With PBEsol, we obtain for ZrGa2Ge (space group I4/mmm) a density of states within about 0.2 eV of the Fermi level of 0.518 states/eV per atom, a mean Fermi velocity of 5.064 10⁵ m/s, a shear modulus (Hill average) of 50.53 GPa, a Young's modulus (Hill average) of 131.0 GPa, an elastic constant C11 of 186.5 GPa and an elastic constant C12 of 101.8 GPa. With r2SCAN+rVV10, we obtain for YSeI (space group Pmmn) a computed band gap of 2.5 eV. With PBEsol, we obtain for La₅SbP₄ (space group Immm) an elastic Debye temperature of 297.7 K. Calculations on Al₂BP₂As (space group I4̄m2) (-0.8% isotropic strain within the (001) plane) with LDA yield a volume of 17 Å³ per atom. Calculations on delafossite AgGaO₂ (space group R3̄m) (strained +2.25% in shear between [11̄00] and [112̄0]) with evGW@r2SCAN yield a computed band gap of 2.3 eV. As measured, unstrained AgGaO2 (α, delafossite, R-3m) has a band gap of 2.38 eV. With r2SCAN, we obtain for MgY₂O₄ (space group Cmcm) a mean electron mass of 0.94 electron masses. Calculations on Sr2TaNO3 (space group Cmcm) (-2.4% biaxial strain in the (010) plane) with r2SCAN+rVV10 yield a volume of 14 Å³ per atom. Calculations on KRb₂InCl₆ (space group R3̄) (fixed Cs₂KInCl₆ cell) with PBEsol yield a computed band gap of 3.7 eV. With MACE-MPA-0 (machine-learned potential), we obtain for ZrIrRhIn (space group I4̄m2) (remark: without LO-TO splitting) a top optical phonon of 196 cm⁻¹. With OFR2, we obtain for SnSiO₄ (space group Cmmm) (+2% isotropic strain within the (010) plane) a volume of 10 Å³ per atom. Calculations on KAgAlF6 (space group C2) with optB88-vdW yield a computed band gap of 0.0 eV. Calculations on W₃Si₄ (space group I4/mmm) with WC yield an energy of formation of -0.4 eV per atom. Calculations on TeSe₃O (space group P1) (-1% isotropic strain within the (010) plane) with r2SCAN50 yield a computed smallest direct gap of 4.654 eV. Calculations on CoMgSb (space group F4̄3m) with r2SCAN yield an electron-phonon coupling constant λ of 0.366 and an electrons' mean free path at 300 K of 6.796 nm. With r2SCAN, we obtain for Na₂Li₂CaP₂ (space group R3̄m) (fixed Na₂Li₂SrP₂ cell) (remark: without LO-TO splitting) a top optical phonon of 384 cm⁻¹. Calculations on Ti₅VCN₅ (space group P3m1) with LDA (remark: doubtful: it includes the strain energy of another functional's geometry) yield an energy of formation of -1.8 eV per atom. With r2SCAN, we obtain for MnAgF6 (space group R-3) a lowest optical phonon at the zone centre (negative if imaginary) of -357.9 cm⁻¹. With PET-OMat-S (machine-learned potential), we obtain for ZrRuS (space group F4̄3m) a bulk modulus of 134 GPa. Calculations on HfMoNi₆ (space group P6̄m2) with HSE06 yield a computed band gap of 0.0 eV. With r2SCAN+D3(BJ)-ATM, we obtain for Li₂ScGaSe₄ (space group I4̄) a static permittivity of 8. Calculations on Pt₃HgO₆ (space group Cmmm) with PBEsol yield a volume of 12 Å³ per atom. Calculations on Mg₃Pt₂Au (space group P4/mmm) with PBEsol yield an elastic constant C33 of 141.8 GPa, an elastic constant C44 of 77.07 GPa, a Poisson's ratio (Hill average) of 0.308, a longitudinal speed of sound in a polycrystal of 4.056 km/s, a transverse speed of sound in a polycrystal of 2.137 km/s and an elastic Debye temperature of 282.5 K. With PET-MAD-S 1.6 (machine-learned potential), we obtain for HfAsBi (space group P4/nmm) a lowest optical phonon at the zone centre (negative if imaginary) of 24.95 cm⁻¹. Calculations on NaPbSb (space group P4/nmm) with PBEsol yield a bulk modulus of 22 GPa. Calculations on Ba₃Mg₂ZnCu₆ (space group C2/m) with r2SCAN yield a volume of 24 Å³ per atom. Calculations on BeZn₂SeTeS (space group Cm) with OFR2 yield a volume of 21 Å³ per atom. With AM05, we obtain for Ba₂AuCu (space group Fm3̄m) (fixed Ca₂AuCu cell) a lowest optical phonon at the zone centre (negative if imaginary) of 84.55 cm⁻¹. Calculations on LaAgMgAl₄ (space group P4/mmm) (fixed LaAgMgIn₄ cell) with HSE06 (remark: without LO-TO splitting) yield a top optical phonon of 217 cm⁻¹. Calculations on MoRh (space group P6̄m2) with PBEsol (remark: without LO-TO splitting) yield a top optical phonon of 209 cm⁻¹. With r2SCAN, we obtain for LaRuZn (space group P6̄m2) (remark: doubtful) a mean Fermi velocity of 3.437 10⁵ m/s, a Drude plasma energy (along c) of 2.061 eV and a resistivity times mean free path, ρλ (along c) of 46.99 10⁻¹⁶ Ω m². Calculations on MnV3Se8 (space group P-3m1) with HSE06 yield a density of states within about 0.4 eV of the Fermi level of 0.286 states/eV per atom, a spin polarisation near the Fermi level of 56.53 % and a largest spin moment on one atom of 3.614 μB. Calculations on Ir₂RhAg (space group Pmm2) with PET-OMat-S (machine-learned potential) yield an energy of formation of 0.2 eV per atom.